DFT results

formula; space group; system; method; remark; result
Pt₂SO; Fmmm, #69; -; AM05; doubtful: it includes the strain energy of another functional's geometry; PtS–PtO mixing energy (P42/mmc endmembers as reference) 56.56 meV atom⁻¹
Rb₂AgRhH₆; P-3m1, #164; -3% biaxial strain parallel to (0001); r2SCAN+D3(BJ)-ATM; without LO-TO splitting; ω_max(Γ) 1847 1/cm
As₄S₃O; P1, #1; biaxially strained by +3% in the (001) plane, cell otherwise fixed; PET-OMAD-S+D3(BJ) (machine-learned potential); -; "E(ε) − E(0) 10.65 meV atom⁻¹; average in-plane stress (tensile positive) 2.744 GPa"
In₄AsPSb₂; I-4, #82; +1% strain applied along the [001] axis; Hartree-Fock; -; volume per atom 32.1 Å3/atom
GeSi₇; Cm, #8; -1.6% biaxial strain parallel to (001); PET-OMAD-S (machine-learned potential); without LO-TO splitting; ω_max(Γ) 510 1/cm
Cs₂KMoBrF₅; I4mm, #107; -; M08-HX; -; total magnetic moment per atom 0.30 μB per atom
Zr₂TiPt₃GeSi₂; Imm2, #44; -; HSE06; -; "crystallographic density Dx 9.523 g/cm3; average distance from each atom to its closest neighbor 2.561 Å; lattice constant a 4.261 Å; cell length b 12.80 Å; lattice constant c 6.037 Å; mean bond length at the Ti site for 4-fold coordination 2.543 Å"
Pb₂Cd₂S₃Se; R-3m, #166; -; PBEsol; -; "hole effective mass (harmonic mean over directions) 0.451 m0; G_Hill 28.67 GPa; Hill-averaged Young's modulus 75.50 GPa; elastic stiffness c11 101.5 GPa; elastic stiffness c12 50.22 GPa"
BaCaMg; I4mm, #107; -; PBEsol; -; elastic-constant Debye temperature TD 185.4 K
MgGa₂SiO₆; R3, #146; -; EV93; -; "average high-frequency dielectric constant 3.588; n∞ (orientational average) 1.894; linear birefringence (e-ray index minus o-ray index) -0.022"
FrLuSe₂; R-3m, #166; +1.6% biaxial strain parallel to (10-10); r2SCAN; without LO-TO splitting; ω_max(Γ) 167 1/cm
InScCu₂O₂Te₂; P4mm, #99; at a pressure of 10 GPa; PBEsol; -; lowest ω_opt(Γ) (< 0 if imaginary) 74.46 1/cm
Ru₂Co₂Ni; P2/m, #10; -1% biaxial strain parallel to (001); PBEsol; -; lowest ω_opt(Γ) (< 0 if imaginary) 92.25 1/cm
YMoSi; P4/nmm, #129; -; r2SCAN; -; volume per atom 19.5 Å3/atom
Y₂IrCuC; P4/mmm, #123; -; r2SCAN; -; volume per atom 18.8 Å3/atom
TaNbAsP; Pc, #7; biaxially strained by +1.5% in the (010) plane, cell otherwise fixed; PBEsol; -; lowest ω_opt(Γ) (< 0 if imaginary) 113.6 1/cm
LaInS₂; R-3m, #166; -; PET-OMAD-S (machine-learned potential); -; "G_Hill 14.90 GPa; Hill-averaged Young's modulus 41.16 GPa; elastic stiffness c11 73.51 GPa; elastic stiffness c12 45.95 GPa; elastic stiffness c13 50.81 GPa; elastic stiffness c33 80.16 GPa"
NbAl₂C₂; R-3m, #166; -; PBEsol+DMFT; -; computed electronic band gap 0.00 eV
Sn₃Pb₂Si₃; P3m1, #156; -0.5% biaxial strain parallel to (10-10); PBEsol; -; lowest ω_opt(Γ) (< 0 if imaginary) 27.54 1/cm
In₃GaN₂SbAs; Cm, #8; -; r2SCAN; -; computed electronic band gap 0.00 eV
In₃GaP₃Sb; Pm, #6; -; HSE06; -; enthalpy of formation -0.27 eV per atom
CdAlGaSe₃Te; P1, #1; -1.5% biaxial strain parallel to (100); LDA; -; "E(ε) − E(0) 2.900 meV atom⁻¹; average in-plane stress (tensile positive) -1.205 GPa"
In3GaSb2As2; P3m1; -; r2SCAN; -; volume per atom 30.4 Å3/atom
chalcopyrite copper aluminum telluride; -; -3% biaxial strain parallel to (100); r2SCAN+D3(BJ)-ATM; -; volume per atom 26.3 Å3/atom